First-principles data

A neutral Hf vacancy (V_Hf) in tetragonal HfAgZn intermetallic in I4mm (27-atom cell, from the pure elements) was studied in PET-OMat-S (machine-learned potential), where its defect formation enthalpy ΔHf equals 1.49 eV.

Mg2Al2S3Te2 in P-3m1 was studied in SCAN+rVV10, where its atomic volume equals 23.9 Å³ per atom.

Mg2CdZn2Te5 in I-4m2 was studied in r2SCAN meta-GGA, where its lattice parameter a equals 4.468 angstrom and its unit-cell edge length c equals 31.97 angstrom.

Pt-site Sb (Sb_Pt) in a sheet of PtSe4 (platinum selenide) (1 in 4) was studied in HSE06 hybrid DFT, where its calculated energy gap between occupied and unoccupied states equals 0.000 eV.

Within r2SCAN meta-GGA, Ge-site As (As_Ge) in orthorhombic TiMoSiGe in Pmm2 (1 in 8) is found to have a lattice parameter a of 3.040 angstrom, a lattice parameter b of 7.707 angstrom, a unit-cell edge length c of 5.277 angstrom, an average distance from the dopant site to its 12 nearest neighbors of 2.843 angstrom and a ΔV/V (per-atom volumes) of 0.420 %.

The (1 1 0) surface plane of monoclinic Ca2Cr3O8 (calcium chromium oxide) in C2/m (10.2 Å film) was studied in HSE06 hybrid DFT (remark: doubtful: it includes the strain energy of another functional's geometry), where its surface energy equals 0.84 J m-2.

The (1 1 0) surface plane of cubic RuFeIrSi (ruthenium iron iridium silicide) in F-43m (8.3 Å film) was studied in DFT (PBEsol), where its magnetization M equals 0.91 μ_B/atom.

rhombohedral Pd6TeS5 in R32 was studied in r2SCAN meta-GGA, where its atomic volume equals 17.2 Å³ per atom.